Calculated properties

| Formula | Case | Functional | Result |
|---|---|---|---|
| second intermediate in the aqueous cleavage of the Ge-O bond of GeF3-OSi(OH)3 (a cluster model of a silicate of Ge) by water | 3 further explicit waters, in pure water, associative path; at this point: adduct | ωB97M-V/SMD//B3LYP-D4 | Wiberg bond order between the central Ge and the leaving O 0.62; IAO atomic charge at the Ge centre 1.84 e; IAO charge on the leaving O -1.00 e |
| first transition state in the aqueous cleavage of the Ge-O bond of Ge(OH)3-OSiH3 (a cluster model of SiGe's oxide) by acid hydrolysis with H3O⁺ | 2 further explicit waters, etchant at 1 mol/L, associative path; at this point: Ge-O forms and H transfer | ωB97M-V/SMD//B3LYP-D4 | Wiberg bond order between the central Ge and the leaving O 0.67; IAO atomic charge at the Ge centre 1.77 e; IAO charge on the leaving O -0.96 e; Ge-O WBO (bond being formed) 0.14 |
| third intermediate in the aqueous cleavage of the Ge-O bond of Ge(OGeH3)2(OH)-OGeH3 (a cluster model of GeO2) by acid hydrolysis with H3O⁺ | 3 further explicit waters, etchant at 1 mol/L, associative path; at this point: adduct | ωB97M-V/SMD//B3LYP-D4 | Wiberg bond order between the central Ge and the leaving O 0.75; IAO atomic charge at the Ge centre 1.72 e; IAO charge on the leaving O -0.91 e |